Simulation summary

rutile SnO2, point defect Ag(Sn), charge 0, spin 1/2, about C2h symmetry, nucleus: Sn with 6 O at 2.05 to 2.09 Å, 3.71 Å from the atom with the most spin, mean of 2 alike; PBEsol on HSE06 geometries (remark: the isotropic part lacks core polarization); a_iso(¹¹⁹Sn) -3.72 MHz; anisotropic ¹¹⁹Sn hyperfine coupling constant b (A∥ = a + 2b) -1.23 MHz